Simulation summary

native cobalt oxide, modelled as wurtzite CoO(0001) with 5.7 bridging OH/nm², reaction Ru(tmm)(CO)3 → Ru(tmm)(CO)2* + CO (Ru(tmm)(CO)3 = tricarbonyl(trimethylenemethane)ruthenium) at a full inhibitor layer of acetylacetone (enol) (bound by Hacac + OH* → C5H7O2* + H2O; 2.8 per nm²), cell footprint 1.40 nm², gas pressure set to 10 Pa by transition-state theory on optB88-vdW//r2SCAN+rVV10 (remark: not checked against measurements; a higher saddle may lie on the way; this method nearly closes the oxide's gap; with estimated vibrations) → log10 of the rate constant of the reaction from the adsorbed state in s⁻¹ (250 °C) -11.9
amorphous Ta2O5 with 4.7×10¹⁴ OH/cm², reaction [C5H7O2]* + Hf(NMe2)4 → NMe2* + [C5H7O2]Hf(NMe2)3* (Hf(NMe2)4 = tetrakis(dimethylamido)hafnium) at a full inhibitor layer of acetylacetone (enol) (bound by Hacac + OH* → C5H7O2* + H2O; 3.1 per nm²), cell footprint 1.27 nm², gas pressure set to 10 Pa by transition-state theory on rev-vdW-DF2//r2SCAN+rVV10 (remark: not checked against measurements; an unconfirmed saddle; one patch of a glass that a learned potential made; the slab has a lower form; with estimated vibrations) → log10 of the rate constant of the reaction from the adsorbed state in s⁻¹ (250 °C) -11.4
amorphous TiO2 with 4.1×10¹⁴ OH/cm², reaction O-H* + HfCp2Cl2 → O-Hf(C5H5)Cl2* + CpH (with further changes of bonds; HfCp2Cl2 = dichlorobis(cyclopentadienyl)hafnium), cell footprint 1.46 nm², gas pressure set to 10 Pa by transition-state theory on ωB97M-V//r2SCAN+rVV10 (remark: r2SCAN+rVV10 missed its lab check on sticking probabilities; one patch of a glass that a learned potential made; with estimated vibrations) → log10 of the rate constant of the reaction from the adsorbed state in s⁻¹ (250 °C) 3.5
amorphous Si3N4 surface with 4.3 NH2 nm⁻² and 4.3 NH nm⁻², reaction N-H* + Ru(tmm)(CO)3 → N-Ru(CO)3(tmm·H)* (Ru(tmm)(CO)3 = tricarbonyl(trimethylenemethane)ruthenium) at a full inhibitor layer of benzoic acid (bound by PhCOOH + NH2* → C7H5O2* + NH3; 4.3 per nm²), less one molecule per cell,, cell footprint 1.16 nm², gas pressure set to 10 Pa by transition-state theory on rev-vdW-DF2//r2SCAN+rVV10 (remark: not checked against measurements; from a constrained structure, not a true saddle; its edge-sharing tetrahedra may be unusually reactive; one patch of a glass that a learned potential made; the slab has a lower form; the true top may be higher; with estimated vibrations) → log10 of the rate constant of the reaction from the adsorbed state in s⁻¹ (250 °C) -14.7